Computed values

- HfMnRhCo [F$\bar{4}$3m]: DFT-PBEsol ΔH$_{f}$ -0.38 eV/atom